When CaCoRuB2 (I-4m2) is calculated with DFT (r2SCAN), the B-site V$_{zz}$ is 1.61 ×10²¹ V/m², the B quadrupolar asymmetry parameter η$_{Q}$ is 0.33, the size of the B NMR quadrupolar coupling C$_{Q}$ is 1.58 MHz and the highest NQR transition frequency for B is 0.806 MHz.
When tetragonal Zr$_{2}$Ni$_{9}$Ge (zirconium nickel germanide) (P4/mmm, tetragonal) is calculated with DFT (r2SCAN), the n(Zr 4d) per atom summed over filled states is 3.3, the DOS-weighted average of E − E$_{F}$ over occupied Zr 4d states is -3.35 eV, the n(Ni 3d) per atom summed over filled states is 8.9, the DOS-weighted average of E − E$_{F}$ over occupied Ni 3d states is -2.19 eV, the n(Ge 4s) per atom summed over filled states is 1.5 and the DOS-weighted average of E − E$_{F}$ over occupied Ge 4s states is -10.05 eV.
We ran DFT (r2SCAN) on tetragonal Y-Sc-Mg compound Y$_{3}$ScMg$_{4}$ (P4/mmm, tetragonal) and found that its second-order elastic constant C$_{11}$ is 62.1 GPa, its second-order elastic constant C$_{12}$ is 35.6 GPa, its second-order elastic constant C$_{13}$ is 38.6 GPa, its second-order elastic constant C$_{33}$ is 62.3 GPa, its second-order elastic constant C$_{44}$ is 48.7 GPa and its second-order elastic constant C$_{66}$ is 46.6 GPa.
We ran DFT (r2SCAN) on Cs4BiPa3O12 (Im-3m) and found that its energy offset between the first and second valence bands is 0.00 eV.
When tetragonal NbLaPO (P4/nmm, tetragonal) is calculated with DFT (r2SCAN), the size of the Nb NMR quadrupolar coupling C$_{Q}$ is 49.6 MHz, the highest NQR transition frequency for Nb is 8.27 MHz, the P-site V$_{zz}$ is -0.62 ×10²¹ V/m², the P quadrupolar asymmetry parameter η$_{Q}$ is 0.00, the O-site V$_{zz}$ is 1.08 ×10²¹ V/m² and the O quadrupolar asymmetry parameter η$_{Q}$ is 0.00.
We ran r2SCAN+rVV10 on rhombohedral Rh$_{3}$Te$_{8}$ (rhodium telluride) (R$\bar{3}$, rhombohedral) and found that its Rh-site V$_{zz}$ is -4.22 ×10²¹ V/m² and its Rh quadrupolar asymmetry parameter η$_{Q}$ is 0.77.
When tetragonal MnGe$_{2}$ (manganese germanide) (I4/mcm, tetragonal) is calculated with DFT (r2SCAN), the wavelength of the dip in R(λ) is 560 nm and the R at the reflectance dip is 53 %.
When the 121Sb Mössbauer spectrum of Sr4GaSb4 (P42/nmc) is calculated with r2SCAN+rVV10, the Sb isomer shift δ (vs. InSb) is 0.75 mm/s, the signed quadrupole coupling constant (QCC) of Sb is -9.98 mm/s, the Sb-site V$_{zz}$ is 22.8 ×10²¹ V/m² and the Sb quadrupolar asymmetry parameter η$_{Q}$ is 0.13.